Q: What does HSE12s give for Ge1 Mo1 Ru1 [P-6m2, hexagonal]?
A: The D(E) averaged from about 0.2 eV below to about 0.2 eV above E_F is 0.261 states/eV per atom and the average v_F is 6.620 10⁵ m/s.

Q: What does LDA give for Ge1 Zr1 [Fm-3m, cubic]?
A: The D(E) averaged from about 0.2 eV below to about 0.2 eV above E_F is 0.247 states/eV per atom and the average v_F is 4.767 10⁵ m/s.

Q: What does PBEsol give for Ag1 Ga1 Pd1 Pt1 [P4mm, tetragonal] (constrained to the PtPdAgAl lattice)?
A: The D(E) averaged from about 0.2 eV below to about 0.2 eV above E_F is 0.259 states/eV per atom, the average v_F is 9.364 10⁵ m/s, the ħω_p (directional average) is 6.752 eV, the intraband plasma energy for polarisation parallel to the basal plane is 6.257 eV, the intraband plasma frequency ω_p (E ∥ c) is 7.647 eV and the ⟨ρλ⟩ (orientational average) is 11.41 10⁻¹⁶ Ω m².

Task: estimate the HSE06 result for orthorhombic PdSi ((001) biaxial strain, ε = -3%).
Answer: D(E) averaged from about 0.2 eV below to about 0.2 eV above E_F 0.235 states/eV per atom, E(ε) − E(0) 19.30 meV per atom and avg. in-plane stress (+ = tension) -7.095 GPa

Task: estimate the HSE06 result for Cu2 Mg1 Si2 Sr1 [P-3m1, trigonal].
Answer: D(E) averaged from about 0.2 eV below to about 0.2 eV above E_F 0.345 states/eV per atom, Hill-averaged shear modulus G_H 48.65 GPa, polycrystalline Young's modulus (Hill) 118.8 GPa, C11 166.4 GPa, C12 40.50 GPa and C13 33.32 GPa

Task: estimate the r²SCAN+SOC result for A15 Cr3Pt [Pm-3n] (at 4.5 GPa).
Answer: D(E) averaged from about 0.2 eV below to about 0.2 eV above E_F 1.394 states/eV per atom

Q: What does HISS give for Mo1 N1 [P63/mmc, hexagonal] ((10-10) biaxial strain, ε = +2.4%)?
A: The D(E) averaged from about 0.2 eV below to about 0.2 eV above E_F is 0.264 states/eV per atom, the E(ε) − E(0) is 30.28 meV per atom and the avg. in-plane stress (+ = tension) is 19.95 GPa.

Q: What does SCAN+rVV10 give for Co1 Mo2 Rh1 [Pmmm, orthorhombic] ([001] axis strained uniaxially by +2.4%)?
A: The D(E) averaged from about 0.2 eV below to about 0.2 eV above E_F is 0.565 states/eV per atom and the average v_F is 5.045 10⁵ m/s.

Task: estimate the PBEsol result for RhPdZnGe [P4mm].
Answer: D(E) averaged from about 0.2 eV below to about 0.2 eV above E_F 0.509 states/eV per atom, average v_F 3.871 10⁵ m/s, C11 181.8 GPa, C12 197.3 GPa, C13 152.9 GPa and C33 232.1 GPa

Task: estimate the HISS result for HfNb5 [Cmmm] (at 7.5 GPa).
Answer: D(E) averaged from about 0.2 eV below to about 0.2 eV above E_F 0.937 states/eV per atom

Task: estimate the HISS result for Mo2Ru3Ni [P3m1].
Answer: D(E) averaged from about 0.2 eV below to about 0.2 eV above E_F 0.713 states/eV per atom

Task: estimate the LDA result for WOBr2I2 [C2/m].
Answer: D(E) averaged from about 0.2 eV below to about 0.2 eV above E_F 0.148 states/eV per atom

Task: estimate the vdW-DF-cx result for Al2 Cu3 Ni1 [P-3m1, trigonal].
Answer: D(E) averaged from about 0.2 eV below to about 0.2 eV above E_F 0.516 states/eV per atom

Task: estimate the PBEsol result for C1 Zn1 Zr2 [P63/mmc, hexagonal].
Answer: D(E) averaged from about 0.2 eV below to about 0.2 eV above E_F 0.784 states/eV per atom, Hill-averaged shear modulus G_H 35.23 GPa, polycrystalline Young's modulus (Hill) 95.98 GPa, C11 222.9 GPa, C12 104.2 GPa and C13 58.31 GPa

Q: What does optB88-vdW give for 1T-TiTe2 [P-3m1] (+3% shear strain between [1-100] and [0001])?
A: The D(E) averaged from about 0.2 eV below to about 0.2 eV above E_F is 0.496 states/eV per atom, the average v_F is 3.536 10⁵ m/s, the E(ε) − E(0) is 1.051 meV per atom and the shear stress is 0.397 GPa.

Task: estimate the LDA result for Ca1 Sb2 [P21/m, monoclinic].
Answer: D(E) averaged from about 0.2 eV below to about 0.2 eV above E_F 0.277 states/eV per atom